Within r2SCAN, the (100) surface of potassium silver chloride (K4AgCl5) (space group I4) (14.3 Å film) is found to have a surface energy of 0.20 J/m2.
The (11-20) surface of CoNiCu2 intermetallic (space group R-3m) (4.9 Å film) was studied in PBEsol, where its surface energy equals 2.38 J/m2.